Computed values

crystal; method; vacuum work function [eV]
bare TaC(100); r2SCAN+rVV10; 3.62